First-principles data

- Hf2CuLi3Se6 (space group C2/m, #12): r²SCAN mean atomic volume 20.1 Å3/atom
- OsGdRa2O6 (space group Fm-3m, #225): r²SCAN mean atomic volume 15.4 Å3/atom
- RbTl2BSe3 (space group P21/m): r²SCAN+rVV10 mean atomic volume 28.4 Å3/atom
- C16H10ClCuN5O (space group P-1, #2): r²SCAN+rVV10 mean atomic volume 10.2 Å3/atom
- NpCdLi2F8 (space group I-4, #82): r²SCAN mean atomic volume 12.2 Å3/atom
- SnTi4SbN2 (space group P-6m2, #187): r²SCAN mean atomic volume 14.5 Å3/atom
- NdSrIO6 (space group P-31c, #163): r²SCAN mean atomic volume 15.7 Å3/atom
- TcLi2F6 (space group P-31m, #162): r²SCAN mean atomic volume 10.4 Å3/atom
- Co8O2(AsO6)(AsO4)2 (space group C2/m): r²SCAN+U mean atomic volume 10.8 Å3/atom
- YSrBaSbO6 (space group P222, #16): r²SCAN mean atomic volume 14.6 Å3/atom
- FeCa2AsO6 (space group P4mm, #99): r²SCAN+U mean atomic volume 12.0 Å3/atom
- CrScI6 (space group P-31m, #162): r²SCAN+U+rVV10 mean atomic volume 37.3 Å3/atom
- AlAg4Li4 (space group I4/mmm, #139): r²SCAN mean atomic volume 15.9 Å3/atom
- AgCuBa3 (space group C2/m, #12): r²SCAN+rVV10 mean atomic volume 40.9 Å3/atom
- ScY (space group C2/m, #12): r²SCAN mean atomic volume 29.0 Å3/atom
- Ag2BaGeSe2S2 (space group C2, #5): r²SCAN+rVV10 mean atomic volume 24.9 Å3/atom